First-principles data

GdPS4 (I41/acd) by HSE06 → computed band gap 3.29 eV
Ag<sub>5</sub>Au<sub>4</sub>Zn<sub>2</sub> (P2/m, no. 10) by r2SCAN → field gradient Vzz (Zn) -2.66 ×10²¹ V/m², field gradient's asymmetry (Zn) 0.94, quadrupole coupling size (Zn) 7.84 MHz, highest NQR line (Zn) 2.09 MHz
KMn(SeO4)2 (P-1) by r2SCAN → elastic constant (C11) 87.7 GPa, elastic constant (C12) 29.2 GPa, elastic constant (C13) 15.4 GPa, elastic constant (C22) 87.4 GPa, elastic constant (C23) 19.7 GPa, elastic constant (C33) 41.7 GPa
sodium manganese uranium sulfide Na3Mn2US6 (C2/m) by HSE06 → computed band gap 2.20 eV
Sr<sub>2</sub>NiF<sub>8</sub> (C2/m, no. 12) by r²SCAN+U → distance to the next valence band 0.07 eV
calcium magnesium silicide (P2<sub>1</sub>/m, no. 11) by r2SCAN → electron mass (along b) 0.096 m_e, electron mass (at 6° from [10−1]) 0.87 m_e, electron mass (at 24° from the normal to the bc plane) 1.0 m_e
MgTiI<sub>4</sub> (P2/m, no. 10) by r²SCAN+U+rVV10 shifted to the HSE06 gap → computed onset above band gap 0.23 eV, onset of direct absorption at 10 per μm 4.59 eV, direct absorption at 589 nm 0.00 per μm, efficiency of an ideal solar cell 0.5 μm thick by direct absorption 3.3 %
LiPd<sub>2</sub>Sn (Fm-3m, no. 225) by r2SCAN → mean Bader basin volume (Li) 3.3 Å³, mean Bader basin volume (Pd) 20.5 Å³, mean Bader basin volume (Sn) 18.0 Å³
CaCo<sub>2</sub>ZnGe<sub>2</sub> (P-3m1, no. 164) by r2SCAN → mean Bader basin volume (Ca) 14.0 Å³, mean Bader basin volume (Co) 14.2 Å³, mean Bader basin volume (Zn) 11.4 Å³, mean Bader basin volume (Ge) 21.4 Å³
Ho<sub>5</sub>Ni<sub>2</sub>In<sub>4</sub> (Pbam, no. 55) by r2SCAN → volume 22.7 Å³ per atom
K<sub>2</sub>PuSbS<sub>4</sub> (P2/m, no. 10) by r²SCAN+rVV10 → energy above hull 27 meV/atom, cohesive energy 3.98 eV/atom, density 4.52 g/cm³, formation energy with spin-orbit coupling -1.381 eV/atom
Ni<sub>6</sub>InP (R-3m, no. 166) by r2SCAN → elastic constant (C11) 298 GPa, elastic constant (C12) 166 GPa, elastic constant (C13) 117 GPa, elastic constant (C33) 258 GPa, elastic constant (C44) 38.0 GPa, elastic constant (C14) -18.7 GPa
NbNi<sub>8</sub>Pt<sub>3</sub> (P3m1, no. 156) by r2SCAN → formation energy -0.17 eV per atom
Ba3WO6 (R-3) by r²SCAN with spin–orbit coupling → valence spin splitting 0.00 meV, valence spin splitting coefficient α 0.00 eV Å, conduction spin splitting 0.00 meV, conduction spin splitting coefficient α 0.00 eV Å
Ca<sub>2</sub>AgAl (P4/mmm, no. 123) by r2SCAN → formation energy -0.23 eV per atom
NASICON-type Na<sub>4</sub>Hf<sub>2</sub>Ge<sub>3</sub>O<sub>12</sub> by HSE06 → computed band gap 5.53 eV